Task: estimate the HSE06@PBE result for MoWSe3Te (space group P3m1) (-3% uniaxial strain parallel to [1-100]).
Answer: calculated E_gap 0.99 eV

Q: What does GGA-PBE give for BaSrZr2O6 (space group P4/mmm) (on the lattice of BaSrTi2O6)?
A: The calculated E_gap is 3.49 eV.

Q: What does HSE06@PBE give for a two-dimensional (2D) nanosheet of Ge2SSe (ε_biax = -1% in plane)?
A: The calculated E_gap is 1.79 eV.

Task: estimate the TASK result for ZnCdS2 (space group P-4m2).
Answer: calculated E_gap 2.88 eV

Task: estimate the LDA result for MoW2S6 (space group P3m1) (+3% biaxial strain parallel to (0001), zero out-of-plane strain).
Answer: calculated E_gap 0.34 eV

Task: estimate the rev-vdW-DF2 result for SnGe4S3Te2 (space group R3m) (-4.5% uniaxial strain along [1-100], other dimensions held).
Answer: calculated E_gap 0.00 eV

Q: What does vdW-DF-cx give for Pt3PO4F3 (space group R3)?
A: The calculated E_gap is 0.57 eV.

Q: What does r²SCAN give for RhRu (space group R-3m) (-0.75% biaxial strain parallel to (11-20))?
A: The calculated E_gap is 0.00 eV.

Q: What does r²SCAN give for CuNiSeTe (space group R3m)?
A: The calculated E_gap is 0.00 eV.

Q: What does GGA-PBE give for Zn5S2SeTe2 (space group F222)?
A: The calculated E_gap is 0.91 eV.

Q: What does PW91 give for PtIrRuW (space group Pmm2)?
A: The calculated E_gap is 0.00 eV.

Q: What does GW (G0W0 from PBE) give for Ti2PbSrO6 (space group Pmm2) (at the lattice parameters of BaPbTi2O6)?
A: The calculated E_gap is 3.65 eV.
When Pb0.5Sr0.5TiO3 (alloy) is measured, the optical gap is 3.55 eV (film).